Compound & Space group & System & Method & Remark & Result \\
\hline
a-Na$_{2}$Si$_{2}$O$_{5}$ & - & reaction Si-O + HF → Si-F + H-O of one molecule with one Si-O bond, at one 1.57 Å bond picked for a low transition state, with the attacked Si bonded to 4 O, and the leaving O to 1 Si and 3 Na at angles of 99°, 101° and 116° to the bond & r2SCAN on r2SCAN+rVV10 geometries & the same calculation in r2SCAN+rVV10 missed its lab check on reaction energies; a learned potential made the glass; other bonds change too; the search is unsure in glasses with a metal; the molecule falls apart with no barrier; the attacked bond doesn't fully break & overall reaction energy from the free gas molecule and guest-free glass to the product (negative if downhill) -0.83 eV \\
cubic calcium fluoride & - & missing fluorine atom, net spin 0 μB at charge +1 and 1 μB at charge 0 & DD-r2SCAN & from an extrapolated curve; such barriers missed their lab check, and real ones can be far lower & classical barrier to electron trapping by the defect in charge state +1, from configuration-coordinate curves 0.08 eV \\
ferroelectric orthorhombic hafnium oxide & - & pair made of a hydrogen interstitial and substitutional fluorine on the oxygen site, charge -2, at a 3-fold site of O, C1 symmetry, atom: the defect's H, with 3 Hf, 3 O and 1 F as neighbours & r2SCAN & - & Einstein wavenumber ν̃_E in the stiffest direction with the remaining atoms held fixed 1722 cm-1; Einstein-oscillator wavenumber ν̃_E for one atom vibrating along its second-stiffest axis in an otherwise rigid lattice 1306 cm-1; ν̃_E (softest axis, all other atoms fixed) 816 cm-1 \\
Ta(110) surface, no adsorbates or surface termination groups & - & reaction ZnEt* → Zn* + Et* (further dissociation; following ZnEt2 → ZnEt* + Et*; the grafted Zn is bonded to three Ta of the surface), 1.23 nm² cell & rev-vdW-DF2//r2SCAN+rVV10 & not checked against measurements & barrier height 0.42 eV; E$_{a}$,rev 0.65 eV \\
one S atom on an unsupported monolayer of h-BN perforated by a six-atom, one-ring pore with 6 singly H-capped rim atoms & - & - & HSE06-D3(BJ) on r2SCAN+rVV10 geometries & r2SCAN+rVV10 missed the one such barrier measured; bonds of the sheet break open; partly strain, at r2SCAN+rVV10's lattice constant & energy at the translocation transition state referenced to the gas-phase atom 1.07 eV; penetration TS energy referenced to an adatom on the defect-free sheet 1.84 eV \\
H-elimination step cyclo[CH(CH$_{3}$)CH$_{2}$CH$_{2}$CH$_{2}$CH$_{2}$]* → cyclo[C(CH$_{3}$)CH$_{2}$CH$_{2}$CH$_{2}$CH$_{2}$]* + H* on an Ir(100) slab & - & - & optB88-vdW//rev-vdW-DF2 & not checked against measurements & ΔE of reaction with adsorbates at infinite separation -0.15 eV \\
the reaction SiCl2I2* → SiCl2I* + I* on Si-terminated Mo5Si3(110) & - & - & harmonic transition-state theory on optB88-vdW//rev-vdW-DF2 & the same calculation in rev-vdW-DF2 missed its lab check on barriers; DFT didn't follow the whole path & log10 of the forward rate constant in s⁻¹ at 200 °C 11.3; log10 of the forward rate constant in s⁻¹ at 300 °C 11.5; log10 of the forward rate constant in s⁻¹ at 400 °C 11.7; log10 k$_{b}$ (s⁻¹ per site, unit coverages) at 300 °C -4.1; log10 of the probability of reaction per surface impingement from the gas at 300 °C 0.0 \\
a-GeO$_{2}$ & - & reaction Ge-O + NH3 → Ge-NH2 + H-O of one molecule with one Ge-O bond, at one 1.75 Å bond picked for a low transition state, with the attacked Ge bonded to 4 O, and the leaving O to 2 Ge at an angle of 160° to the bond & r2SCAN+rVV10 & a learned potential made the glass; the product is barely a minimum & ΔZPE of reaction (vs. free molecule + bare glass) 0.08 eV \\
non-polar Pbcn phase of ZrO$_{2}$ with 6.25% of the cations replaced by Ba and 12.5% by Ta & - & stress-free, one quasi-random Zr26Ta4Ba2O64 cell & r2SCAN+rVV10 & - & effective coordination number of Ta 5.6; average bond length l$_{av}$ of Ta 1.988 Å; effective coordination number of Zr 5.8; average bond length l$_{av}$ of Zr 2.103 Å; effective coordination number of Ba 7.3; average bond length l$_{av}$ of Ba 2.580 Å \\
Ga replacing Hf near the interface of an amorphous HfO$_{2}$ layer on amorphous In$_{3}$GaZn$_{2}$O$_{8}$ & - & 2.0 Å into the amorphous HfO2 from interface 2, at a site bonded to 7 O & HSE06 & one site in one model; involves a charge at which the stack's own anions bond to each other; this method missed its lab check & U_eff = E(q+1) + E(q−1) − 2E(q) at q = 0 -1.04 eV \\
α-Al2O3 & R-3c & Zr on Al's site, net spin 0 μB at charge +1 and 1 μB at charge 0 & DD-r2SCAN & - & charge-state transition level (+1/0) referenced to the VBM 7.12 eV; charge-state transition level (+1/0) under the CBM 3.03 eV \\
the reaction Si3H8* → SiH3SiHSiH3* + H* on Si-terminated Mo3Si(110) precovered with 3.7 PF3 per nm² & - & 1.35 nm² cell & r2SCAN+rVV10//rev-vdW-DF2 & the same calculation in rev-vdW-DF2 missed its lab check on clean surfaces' barriers; the barrier may be too high, as the path starts above the reactants' lowest state; the layer rearranges into a higher form than its reference, and a lower one may exist & saddle-point energy with respect to the gaseous reactant -0.71 eV; change in apparent activation energy relative to the clean surface, both measured from the gas phase 1.16 eV \\
amorphous In-Ga-O with In:Ga = 2:1 & - & O atom (bonded to 3 Ga at 1.92 to 2.00 Å), defect-free, quenched sample 6 & HSE06 on r2SCAN geometries & such values missed their lab check; a learned potential made the glass; the sign means little, as η is near 1 & C_Q(¹⁷O) -2.21 MHz \\
outward diffusion of F at the Si-terminated NiSi2(111) surface & - & the most weakly bound atom of an adsorbed layer of 5.9 F atoms/nm² (3 per cell), with the others left on the surface, from its most stable site 2.58 to 5.16 Å deep to that up to 2.58 Å deep & BEEF-vdW + harmonic transition-state theory on rescaled rev-vdW-DF2 geometries and vibrations & not checked against measurements; a whole plane shifted sideways, so it may depend on the slab's size & log₁₀(k/s⁻¹) at 200 °C 4.6; log₁₀(k/s⁻¹) at 300 °C 6.0; log₁₀(k/s⁻¹) at 400 °C 6.9 \\
conversion of adsorbed CH$_{3}$CH$_{2}$OH to adsorbed CH$_{3}$CHOH plus adsorbed hydrogen on Ru(0001) covered beforehand by 1.3 COD per nm² & - & 1.59 nm² cell, cod: 1,5-cyclooctadiene & RPBE//rev-vdW-DF2 & the reactant is unbound in this method, so this means little & energy barrier for the surface reaction from the adsorbed initial state 0.94 eV \\
V_N–H complex near the SiO$_{2}$/polar GaN interface & - & 5.9 Å into the GaN from interface 2, the N face, (000-1), of GaN against SiO2 & HISS & one site in one model; shallow levels aren't counted; the passivant doesn't stay bonded at the defect; its depth differs with its charge & energetically favoured charge state with E$_{F}$ at the top of the GaN valence band 4 e; stable defect charge state at E$_{F}$ = E$_{C}$ of GaN 0.00 e \\